Computed values

1. a Si dangling bond (backed by three Si) near the interface of HfO2 on Si(001), 0.7 Å into the Si from interface 2, the lower (001) face of Si against HfO2, total charge 0, reaction: Si• + H2O → Si-OH + H: LC-ωPBE (remark: one path at one site in one model; the bonds that change differ from those named; the released atom ends up bonded, not free; only one step of a longer route, starting from an intermediate; not checked against measurements) E_TS − E(DB⁰) − E(H₂O, gas) -0.42 eV, E_FS relative to neutral DB + H₂O(g) -2.29 eV
2. •Si≡O_3 centre near the Si(001)/SiO₂ interface (model 3), 3.6 Å into the amorphous SiO2 from interface 2, total charge 0, reaction: Si• + H2O → Si-OH + H: DFT-HSE06 (remark: one path at one site in one model; the bonds that change differ from those named; not checked against measurements) E_TS − E(DB⁰) − E(H₂O, gas) 0.30 eV
3. SiO₂/Si₀.₅Ge₀.₅(001) interface with the Si₀.₅Ge₀.₅ strained to Si, Si dangling bond (backed by two Si and one Ge, a centre of the Pb family) near the interface, 0.9 Å into the Si0.5Ge0.5 from interface 1, total charge 0, reaction: Si• + H2O → Si-OH + H: LC-ωPBE (remark: one path at one site in one model; the bonds that change differ from those named; the released atom ends up bonded, not free; may include a change elsewhere in the stack; not checked against measurements) E_TS − E(DB⁰) − E(H₂O, gas) 1.00 eV, E_FS relative to neutral DB + H₂O(g) -0.37 eV
4. a Ga dangling bond (backed by three N) near the interface of SiO2 on GaN(1-100), 0.7 Å into the GaN from interface 2, total charge 0, reaction: Ga• + H2O → Ga-OH + H: RPBE (remark: one path at one site in one model; a doubtful saddle; no saddle lies above both ends; not checked against measurements) E_TS − E(DB⁰) − E(H₂O, gas) 2.14 eV
5. a Ge dangling bond (backed by two Ge and one Si) near the interface of SiO2 on relaxed Si0.25Ge0.75(001), 0.5 Å into the Si0.25Ge0.75 from interface 2, total charge 0, reaction: Ge• + H2O → Ge-OH + H: LC-ωPBE (remark: one path at one site in one model; the released atom ends up bonded, not free; an end point may not be fully relaxed; more than one step, with one saddle converged; not checked against measurements) E_TS − E(DB⁰) − E(H₂O, gas) 1.96 eV